1. RhMnLaGe₂ [I4̄m2, no. 119], substitutional Co on the Rh site, 1 out of 6: DFT-PBEsol (remark: doubtful) DOS within ~0.4 eV of EF 0.687 states/eV per atom, spin polarization near the Fermi level 0.48 %, total magnetic moment per cell 0.356 μ_B, max. atomic spin moment ms 2.654 μ_B